First-principles data

Mo_Al at the Σ5(310)[001] STGB in RuAl (CsCl structure), solute coverage 1.18 atoms/nm²
functional: r2SCAN
remark: not checked against measurements; the solute's site lies off the boundary plane
segregation energy from the same sort of site in bulk RuAl (negative if bound) (most stable site): 0.42 eV